When lithium thiophosphate [P4̄3m] is calculated with PET-OMAD-S (machine-learned potential), the formation energy per atom is -0.92 eV per atom.

When polar orthorhombic zirconia is calculated with HSE06 hybrid DFT, the calculated bandgap is 5.47 eV. Measurements on ZrO2 (phase not stated) find a band gap of 5.8 eV (indirect).

When HfTiCu [I4mm] is calculated with MS2, the D(E) averaged from about 0.2 eV below to about 0.2 eV above EF is 0.550 states/eV per atom and the mean Fermi speed is 3.272 10⁵ m/s.

When Sn5S2SeTe2 [C2/m] is calculated with GGA-PBEsol, the frequency of the lowest Γ-point optical mode (negative values denote imaginary frequencies) is -26.52 cm^-1.

We ran rev-vdW-DF2 on ZrTa₂W₃ [P4/mmm] (same cell size and shape as ZrTa₂Nb₃) and found that its calculated bandgap is 0.00 eV.

When GaAl₂BP₄ [P3m1] is calculated with GGA-PBEsol, the volume per atom is 18.1 Å³ per atom.

When HfAg₃S₄ [P4̄3m] is calculated with r2SCAN meta-GGA, the D(E) averaged from about 0.2 eV below to about 0.2 eV above EF is 0.763 states/eV per atom.

When ScAl₃Ga₂N₆ [P3m1] is calculated with r2SCAN meta-GGA (remark: without LO-TO splitting), the highest optical phonon frequency at Γ is 830 cm^-1.

We ran r2SCAN meta-GGA on SrSnSe₂ [R3̄m] and found that its directional harmonic mean hole mass ⟨1/mh*⟩⁻¹ is 0.337 m0, its shear modulus (VRH average) is 27.89 GPa, its Hill-averaged Young's modulus is 70.20 GPa, its elastic tensor component C11 is 81.79 GPa and its elastic tensor component C12 is 24.90 GPa.

We ran DFT-LDA on AgNCO [Cmcm] (remark: doubtful: it relaxed to a cell whose proportions differ from the given one's by over 8%) and found that its frequency of the lowest Γ-point optical mode (negative values denote imaginary frequencies) is 14.31 cm^-1.

When ZnBiBr [Cmcm] is calculated with HSE06+D3(BJ) (remark: without LO-TO splitting), the highest optical phonon frequency at Γ is 201 cm^-1.

We ran HSE06 hybrid DFT on CaIrCoSi2 [I-4m2] and found that its elastic tensor component C33 is 209.6 GPa, its elastic tensor component C44 is 90.29 GPa, its Hill-averaged Poisson ratio is 0.213, its longitudinal acoustic velocity (polycrystalline average) is 6.001 km/s, its transverse sound velocity vt of the polycrystalline aggregate is 3.624 km/s and its Debye temperature from elastic constants is 476.1 K.

When AuZn₃ [Pm3̄m] (same cell size and shape as AuNi₃) is calculated with r2SCAN meta-GGA, the D(E) averaged from about 0.2 eV below to about 0.2 eV above EF is 0.177 states/eV per atom and the mean Fermi speed is 15.25 10⁵ m/s.

We ran r2SCAN meta-GGA on TiNbGe [P6̄2m] (remark: doubtful) and found that its phonon-limited in-plane resistivity ρab at 300 K is 107.6 micro-ohm cm, its phonon-limited resistivity along the c axis at 300 K is 184.9 micro-ohm cm, its electron-phonon coupling constant λ is 0.486 and its electron mean free path at 300 K is 2.437 nm.

When BaAuO₂ [C2/m] is calculated with PBEsol+D3, the volume per atom is 17.5 Å³ per atom.

We ran optB86b-vdW on V₆SnSb [Pm3̄] and found that its D(E) averaged from about 0.2 eV below to about 0.2 eV above EF is 1.222 states/eV per atom.